Calculated properties

1. intermetallic Ta₃Ir₄Al (P4/mmm): r²SCAN computed energy band gap 0.00 eV
2. Sr3CaTi4O12 (P4/mmm): HSE computed energy band gap 3.37 eV
3. double perovskite Sr₂AlNbO₆: HSE computed energy band gap 4.52 eV
4. Lu₁₇Al₆CrO₃₆ (lutetium aluminum chromium oxide) (P1): HSE computed energy band gap 4.64 eV
5. AgReO4 (I41/a): r²SCAN computed energy band gap 2.44 eV
6. CsC₂AsH₆Se₂ (C2/c): HSE computed energy band gap 3.46 eV
7. CaInI₃ (calcium indium iodide) (Cmcm): HSEsol computed energy band gap 3.39 eV
8. Mg6Zn7 (R-3m): r²SCAN computed energy band gap 0.00 eV